* C4OS5 (Pc), at 2 GPa: r²SCAN+D3(BJ) directional harmonic mean hole mass ⟨1/mh*⟩⁻¹ 1.553 m_0
* Cu3TaS3Te (R3m), +2% uniaxial strain along [1-100]: DFT (r2SCAN) directional harmonic mean hole mass ⟨1/mh*⟩⁻¹ 0.644 m_0, strain energy 1.463 meV/atom, uniaxial normal stress (compression negative) 1.151 GPa
* orthorhombic Sc2S2Se (Immm): WC directional harmonic mean hole mass ⟨1/mh*⟩⁻¹ 0.326 m_0
* Ag2Bi2O2SSe (P4mm): DFT (LDA) directional harmonic mean hole mass ⟨1/mh*⟩⁻¹ 0.378 m_0
* monoclinic PdSnSe3 (C2/m): r²SCAN+rVV10 directional harmonic mean hole mass ⟨1/mh*⟩⁻¹ 1.066 m_0
* chalcopyrite ZnGeAs2 (I-42d), at 1 GPa: DFT (PBEsol) (remark: doubtful: the gap is so narrow that the bands may be inverted) directional harmonic mean hole mass ⟨1/mh*⟩⁻¹ 0.047 m_0; vs experiment: ZnGeAs2 (chalcopyrite, I-42d) at ambient pressure: hole mass = 0.4 m_e
* ScInAl2N4 (C2/m): mBJ (remark: doubtful) directional harmonic mean hole mass ⟨1/mh*⟩⁻¹ 0.819 m_0
* cubic CsVCl6 (F-43m): DFT (LDA) (remark: doubtful) directional harmonic mean hole mass ⟨1/mh*⟩⁻¹ 1.290 m_0
* triclinic Cd2Be4Se3S3 (P1): DFT (r2SCAN) directional harmonic mean hole mass ⟨1/mh*⟩⁻¹ 0.538 m_0
* monoclinic Mg3WN4 (C2/m), +1% biaxial strain in the (001) plane, other dimensions held: DFT (r2SCAN) directional harmonic mean hole mass ⟨1/mh*⟩⁻¹ 0.837 m_0, strain energy 1.511 meV/atom, mean biaxial stress (tension positive) 2.267 GPa
* CO2-III (Cmce), +1.2% uniaxial strain along [100]: GLLB-SC directional harmonic mean hole mass ⟨1/mh*⟩⁻¹ 3.641 m_0
* monoclinic PtSn3S6Se2 (C2): DFT (PBEsol) directional harmonic mean hole mass ⟨1/mh*⟩⁻¹ 0.913 m_0
* MgSb4O8 (P-1): DFT (LDA) directional harmonic mean hole mass ⟨1/mh*⟩⁻¹ 1.628 m_0
* triclinic C12H4F4Cl2Se2 (P-1), -1% uniaxial strain along [010]: HSE06+D3 (remark: doubtful) directional harmonic mean hole mass ⟨1/mh*⟩⁻¹ 1.050 m_0
* CdHgZn2S4 (Aem2): PBEsol+D3(BJ) directional harmonic mean hole mass ⟨1/mh*⟩⁻¹ 0.248 m_0
* orthorhombic LuGeNO2 (Imma): DFT (PBEsol) directional harmonic mean hole mass ⟨1/mh*⟩⁻¹ 0.684 m_0
* monoclinic Sr2ZnNSb (P2_1/m): MGGAC directional harmonic mean hole mass ⟨1/mh*⟩⁻¹ 0.267 m_0
* orthorhombic AgCuS (Cmcm): BLYP directional harmonic mean hole mass ⟨1/mh*⟩⁻¹ 0.464 m_0
* triclinic TeSe3O (P1), +4.5% uniaxial strain along [010], other dimensions held: DFT (PBEsol) (remark: doubtful) directional harmonic mean hole mass ⟨1/mh*⟩⁻¹ 0.810 m_0
* ZrTi3O8 (Pm), +1.2% uniaxial strain along [010]: SG4 directional harmonic mean hole mass ⟨1/mh*⟩⁻¹ 1.510 m_0, strain energy 1.413 meV/atom, uniaxial normal stress (compression negative) 3.353 GPa
* chalcopyrite-type CuPN2, -1.6% uniaxial strain along [001]: WC (remark: doubtful) directional harmonic mean hole mass ⟨1/mh*⟩⁻¹ 2.064 m_0
* ZnSnAsP (I212121): DFT (PBEsol) directional harmonic mean hole mass ⟨1/mh*⟩⁻¹ 0.073 m_0
* orthorhombic InGa2Al2P5 (C222): TM directional harmonic mean hole mass ⟨1/mh*⟩⁻¹ 0.312 m_0
* PbV2O6 (P-31m): rSCAN directional harmonic mean hole mass ⟨1/mh*⟩⁻¹ 0.615 m_0